First-principles data

Compound & Case & Method & Remark & Result \\
\hline
unsupported (111) nanosheet comprising 5 cationic layers of m-Hf$_{0.5}$Zr$_{0.5}$O$_2$ (P21/c) & Hf/Zr in alternate layers, double-sided adsorption, 1 H$_2$O per side, cell area 49 Å² & r2SCAN+rVV10 & not checked against measurements; sensitive to the arrangement of H & average bond length d$_{avg}$ in cation layer 1 counted from the side where the vacuum level is higher 2.120 Å; average bond length d$_{avg}$ in cation layer 2 counted from the side where the vacuum level is higher 2.128 Å; average bond length d$_{avg}$ in cation layer 3 counted from the side where the vacuum level is higher 2.132 Å; average bond length d$_{avg}$ in cation layer 4 counted from the side where the vacuum level is higher 2.129 Å; average bond length d$_{avg}$ in cation layer 5 counted from the side where the vacuum level is higher 2.118 Å \\
unsupported 6-cation-layer ZrO$_2$ (010) slab cleaved from the antipolar Pbca phase & hkl for a 10.1 × 5.3 × 5.1 Å cell, ε$_{biax}$ = +3%, bare & r2SCAN+rVV10 & not checked against measurements; it may have no barrier to the lower form; only metastable & mean cation–anion bond length in cation layer 1 (numbered from the surface, average of the two faces) 2.060 Å; mean cation–anion bond length in cation layer 2 (numbered from the surface, average of the two faces) 2.151 Å; mean cation–anion bond length in cation layer 3 (numbered from the surface, average of the two faces) 2.165 Å \\
unsupported 6-cation-layer HfO$_2$ (001) slab cleaved from the antipolar Pbca phase & 2 O replaced with 2 NH per face per 52 Å² surface unit cell, indices based on a 10.0 × 5.2 × 5.0 Å unit cell & r2SCAN+rVV10 & not checked against measurements & mean cation–anion bond length in cation layer 1 (numbered from the surface, average of the two faces) 2.097 Å; mean cation–anion bond length in cation layer 2 (numbered from the surface, average of the two faces) 2.136 Å; mean cation–anion bond length in cation layer 3 (numbered from the surface, average of the two faces) 2.132 Å \\